Calculated properties

ordered BeSnP$_{1.5}$Sb$_{0.5}$ (C2, No. 5) / HSE06 / ΔE$_{f}$: -0.19 eV atom⁻¹
PbGeS$_{2}$ (R$\bar{3}$m, No. 166) / MS2 (remark: doubtful: it includes the strain energy of another functional's geometry) / ΔE$_{f}$: -0.33 eV atom⁻¹
NbHfSi$_{2}$C$_{4}$ (P3m1, No. 156) / HSE06 / ΔE$_{f}$: -0.03 eV atom⁻¹
ZnCoAuHf (F$\bar{4}$3m, No. 216) / PBEsol (remark: not the ground state) / ΔE$_{f}$: -0.26 eV atom⁻¹